* Ir5Sc2B2Si (space group P4/mbm, no. 127), Vac_B[0] defect, pure-element reservoirs, 40-atom supercell: r²SCAN E_form 0.7 eV
* NiTeO2 (space group P1, no. 1), Vac_O[0] defect (site 7 of 8), pure-element reservoirs, 32-atom supercell: r²SCAN (remark: doubtful: it includes the strain energy of another functional's geometry) E_form 2.7 eV
* In8P7As (space group Pmmm, no. 47), Li_i[0] defect, pure-element reservoirs, 32-atom supercell: r²SCAN+D3(BJ) (remark: doubtful: it includes the strain energy of another functional's geometry) E_form -0.8 eV
* BaCaZnIn (space group F-43m), neutral H interstitial, 32-atom cell, from the pure elements: r²SCAN E_form -0.3 eV